Computed values

orthorhombic NbCuGa intermetallic in Amm2, (010) surface plane; r2SCAN meta-GGA; surface energy σ: 1.93 J m⁻²
monoclinic CsSnSbTe3 in P21/m, start: r²SCAN; G₀W₀@r2SCAN; min. E_g^dir (G0W0, r2SCAN start): 1.37 eV; G₀W₀/r²SCAN gap difference E_g(direct) − E_g(fundamental): 0.04 eV
orthorhombic gold tin oxide Au2SnO3 in P212121; r2SCAN meta-GGA; splitting between the lowest and next conduction bands at the conduction band minimum: 0.00 eV; minimum VB1–VB2 splitting over states near the VBM: 0.00 eV; effective hole mass m_h* along the direction of smallest mass: 0.52 m_e; hole effective mass in the heaviest direction: 1.62 m_e; energy separation between the VBM and the opposite-spin valence band edge: 0.00 eV; vertical energy spacing from the valence band edge to the next band below: 0.13 eV
hexagonal NdNi3Ga2 intermetallic in P-62m; r2SCAN meta-GGA; ΔE_f: -0.52 eV per atom
rhombohedral CdIn4P4Se in R3m; r2SCAN+rVV10; theoretical density: 4.94 g/cm^3; energy above the convex hull of competing phases: 11 meV per atom; cohesion energy: 3.30 eV per atom
tetragonal Ga2SiTe in I-42d; r2SCAN meta-GGA; ΔE_f: -0.20 eV per atom
trigonal titanium tin oxide Ti2SnO6 in P-31m; derived from a search for surface states (r2SCAN) (remark: may differ on a face or cut of like energy); semilocal E_g(surface)/E_g(bulk): 100 %
orthorhombic YF3 in Pnma, Li_Y; the study of a defect (r2SCAN, along one configuration coordinate); defect luminescence FWHM at 300 K: 0.94 eV; defect Huang-Rhys factor S: 78.3
monoclinic scandium copper oxide Sc6Cu2O(10-3) in P21/c; r2SCAN meta-GGA; surface energy σ: 1.65 J m⁻²
Dy5Si2B8 in P4/mbm; r2SCAN meta-GGA; ΔE_f: -0.76 eV per atom
tetragonal NiPd3 intermetallic in I4/mmm; r2SCAN meta-GGA; ΔE_f: 0.02 eV per atom
tetragonal Bi2OSe2 in P4/nmm; HSE06 hybrid DFT; calculated VBM–CBM gap: 1.15 eV